Task: estimate the LAK result for yttrium scandate (YScO3) (P63/mmc, hexagonal) (+1.5% equibiaxial strain in (0001)).
Answer: volume 14 Å³ per atom

Task: estimate the rev-vdW-DF2 result for Fe3SSe2 (P4/nmm, tetragonal) (-1.6% equibiaxial strain in (001)).
Answer: density of states within about 0.4 eV of the Fermi level 0.754 states/eV per atom, largest spin moment on one atom 0.001 μB, energy relative to the unstrained cell 5.299 meV/atom and mean in-plane stress, positive in tension -2.855 GPa

Task: estimate the PET-OMat-S (machine-learned potential) result for InGa3P3Sb (Pmm2, orthorhombic).
Answer: elastic Debye temperature 311.1 K

Task: estimate the DFT-PBEsol result for silica (SiO2) (P1, triclinic) (under biaxial strain of +1% in the (001) plane, other dimensions fixed) (remark: doubtful).
Answer: hole mass (harmonic mean over directions) 4.610 m_e